Simulation summary

Within PBEsol+D3(BJ), Al2 Ga1 In2 Sb5 (space group Cm, #8) (remark: doubtful: it includes the strain energy of another functional's geometry) is found to have an E_mix (ref. GaAl4Sb5 and GaIn4Sb5, both Imm2) of 1.032 meV atom⁻¹.